Calculated properties

LiCrS₂ in No. 164, in the unit cell of LiCrSe₂ | PBEsol+SOC | largest local magnetic moment (spin contribution) 2.944 Bohr magnetons | largest orbital moment magnitude on any atom 0.023 Bohr magnetons; vs measured: unstrained LiCrS2 (P-3m1): ordered moment 2.26 μB (for Cr, powder neutron diffraction)